Task: estimate the r2SCAN+rVV10 result for cubic K₂LiCrF₆ (space group #225).
Answer: E_f -3.24 eV/atom